crystal; symmetry; system; theory; result
indium gallium zinc oxide; P2/m; vacancy-H pair (V_{Zn}–H_{i}), Ga and Zn arranged in rows, Cs-symmetric defect in the -1 charge state; RPBE at r2SCAN's lattice; "H–O bond length at the defect 0.986 Å; H...O separation between the hydrogen of the defect and the closest acceptor it points towards 2.237 Å"
monoclinic zirconium(IV) oxide; -; Al-H pair (Al_{Zr}–H_{i}), C1 geometry, q = 0; r²SCAN; "length of the H–O bond at the defect center in a supercell of 72 lattice sites with single-k-point sampling 0.971 Å; r(H···O) (defect H to nearest acceptor it faces, 72-site cell, 1×1×1 k-mesh) 2.128 Å; mean bond length d_Al–O from the defect Al to its 3 nearest O atoms (72-atom host supercell, 1×1×1 k-mesh) 1.908 Å; total spin magnetic moment 0 μ_B"
wurtzite zinc monoxide; P63mc; Mg-H pair (Mg_{Zn}–H_{i}), Cs geometry, charge q = +1; r²SCAN; "H–O bond length at the defect 0.966 Å; H...O separation between the hydrogen of the defect and the closest acceptor it points towards 2.591 Å; average distance between the defect Mg atom and 4 neighboring O atoms 1.962 Å; total spin magnetic moment 0 μ_B"
monoclinic hafnium(IV) oxide; -; vacancy-H pair (V_{Hf}–H_{i}), C1 geometry, q = -3; HSE06 at r2SCAN's lattice; "H–O bond length at the defect 0.980 Å; H...O separation between the hydrogen of the defect and the closest acceptor it points towards 1.849 Å"